Calculated properties

ωB97M-V/SMD//B3LYP-D4 with 12 explicit outer waters run on neutral complex [FeCl2(H2O)4] in water, octahedral coordination, spin multiplicity 5 finished: total intrinsic atomic orbital charge on the outer waters = 0.12 e
harmonic transition-state theory on optB88-vdW//rev-vdW-DF2 run on ring opening of adsorbed cyclo[CH(O)CHCHCHCHCH] to CHCHCHCHCHCHO* on Rh(111) (remark: the same calculation in rev-vdW-DF2 missed its lab check on barriers) finished: log10 of the forward rate constant in s⁻¹ (200 °C) = 4.3, log10 of the forward rate constant in s⁻¹ (300 °C) = 5.9, log10 of the forward rate constant in s⁻¹ (400 °C) = 7.1, log10 of the backward rate constant in s⁻¹ (300 °C) = 5.0
r2SCAN+rVV10 run on anatase cell of 8 TiO2 units with 1 La and 1 Ta occupying Ti positions, most stable configuration found, fully relaxed cell, P1 symmetry (remark: not checked against measurements) finished: effective coordination number of La = 5.7, largest displacement of La from its ideal site = 0.16 Å, mean bond length of Ta = 1.971 Å, shortest bond of Ta = 1.927 Å, effective coordination number of Ta = 5.9, largest displacement of Ta from its ideal site = 0.17 Å
ωB97M-V//ωB97X-D3(BJ) run on Cl-loss channel forming CoFCl⁻ in DEA to gaseous CoFCl2 (remark: not checked against measurements) finished: thermochemical threshold energy at 0 K = -0.48 eV
r²SCAN run on ceria (ceric oxide) in Fm-3m, Ru in an interstitial position (Ru_i) (remark: the spin is unsure; a lower state may be missing) finished: unpaired electrons (charge +4) = 0.0, unpaired electrons (charge +3) = 1, unpaired electrons (charge +2) = 0.0, local moment on the Ru atom (charge +3, in its PAW sphere) = 0.76 μB
r²SCAN run on a-InGaZnO (In:Ga:Zn = 4:1:1), In atom (with a share of the trapped electrons; neighbours O at 2.07, 2.11 and 2.16 Å; nearest metal In at 2.69 Å; 4.13 Å from the defect) at interstitial H (charge -1; as a hydroxyl; nearest metals In at 2.4 Å, In at 2.4 Å, In at 2.5 Å, In at 2.9 Å and Ga at 3.0 Å) (remark: a learned potential made the glass; metals trap two of the electrons, and in HSE06 such forms are almost never as stable as charge +1; includes a lasting rearrangement of the glass) finished: gain of s electrons in the atom's sphere (relative to the same atom without the defect) = 0.10
r2SCAN-D4/SMD//B3LYP-D4 with 12 explicit outer waters run on aqueous ligand exchange [Ru(H2O)6]³⁺ + C2H6O7P2²⁻ → [Ru(C2H6O7P2)(H2O)4]⁺ + 2 H2O, ligand, in any protonation state: 1-hydroxyethane-1,1-diphosphonate (remark: the same calculation in ωB97M-V/SMD missed its lab check; the method's mean absolute error on like measurements is 1.9 log units) finished: log10 of the binding constant at 25 °C = 9.6
rev-vdW-DF2//r2SCAN+rVV10 run on MoO2Cl2 on bare, buckled-dimer Si0.5Ge0.5(100) with p(2×2) periodicity, adsorbed without dissociation, 0.82/nm² (remark: the same calculation in r2SCAN+rVV10 missed its lab check; one random arrangement of the alloy; at best metastable, as a reacted form is lower in r2SCAN+rVV10) finished: adsorption energy (negative if bound) = -1.91 eV